With HSE06, we obtain for HfTaNi4Si4 (Cmmm) (at 10 GPa) a computed band gap of 0.0 eV.